zirconium silicide (Zr10Si7) in P-31m
functional: DFT (PBEsol)
electronic density of states near the Fermi level (within about 0.4 eV): 0.613 states/eV per atom

Co3Ni2Cu5 intermetallic in P3m1, palladium dopant on a copper site (site 2 of 5), dopant: Pd, 20%
functional: DFT-LDA
electronic density of states near the Fermi level (within about 0.4 eV): 0.831 states/eV per atom
spin polarization near EF: -47.79 %
net spin magnetisation per cell: 5.919 Bohr magnetons
maximum site-projected spin moment: 1.637 Bohr magnetons

LaTiMnB2 in F222
functional: DFT-LDA
electronic density of states near the Fermi level (within about 0.4 eV): 1.008 states/eV per atom
spin polarization near EF: -2.70 %
maximum site-projected spin moment: 0.847 Bohr magnetons

TaSiC2 in P-4m2, neutral C-on-Si antisite, 32-atom cell
functional: DFT (PBEsol)
electronic density of states near the Fermi level (within about 0.4 eV): 0.286 states/eV per atom